Calculated properties

Hf0.6Mg0.4O1.37N0.15 in contact with 4H-SiC / dielectric-dependent PBE0 (remark: a learned potential made the glass) / calculated band gap of the dielectric: 5.424 eV